DFT results

Compound	Space group	Theory	Result
CaPdAu₄	#38	r²SCAN	average DOS within approximately ±0.4 eV of the Fermi level 0.273 states/eV per atom; frequency of the highest optical mode at Γ in the computed cell 202.2 cm-1
LaAlSe₂	#31	r²SCAN	computed minimum vertical band gap 1.646 eV
Nb	-	LDA	average DOS within approximately ±0.2 eV of the Fermi level 1.503 states/eV per atom; Fermi velocity averaged over the Fermi surface 5.705 10⁵ m/s
ZnCdHg2SeTe3	Pmm2	PET-OMat-S (machine-learned potential)	average volume per atom 33.2 Å³ per atom